First-principles data

compound & space group & case & functional & result \\
\hline
Ru6AgNi & P-6m2 & on the lattice of Co6AgNi & LDA & density of states within about 0.2 eV of the Fermi level 1.200 states/eV per atom \\
FeNiP2Cl2 & Pm & at 6 GPa & PBEsol & density of states within about 0.2 eV of the Fermi level 0.525 states/eV per atom \\
CaF2-type Ga2Pt & - & under biaxial strain of +0.8% in the (001) plane & PBE & density of states within about 0.2 eV of the Fermi level 0.422 states/eV per atom; mean Fermi velocity 9.812 10⁵ m/s; energy relative to the unstrained cell 0.474 meV/atom; mean in-plane stress, positive in tension 0.645 GPa \\
Cu3GeO4 & Cm & at 12 GPa & PBE & density of states within about 0.2 eV of the Fermi level 0.794 states/eV per atom \\